When WMn4Sn4 (space group C2/m) is calculated with r2SCAN meta-GGA, the bulk modulus is 70 GPa.
We ran r2SCAN+rVV10 on RbLiSn2 (space group C2/c) and found that its bulk modulus is 15 GPa.
When barium iridium oxide (Ba<sub>2</sub>IrO<sub>5</sub>) (space group Pnma) is calculated with r2SCAN meta-GGA, the bulk modulus is 90 GPa.
We ran r2SCAN+rVV10 on K2SeCl4 (space group I4/mmm) and found that its bulk modulus is 16 GPa.